WCo [Pmma] by PET-OMat-S (machine-learned potential) → formation energy 0.05 eV per atom
CaGeP2O8 [C2/m, No. 12] by DFT-HSE06 → formation energy -2.48 eV per atom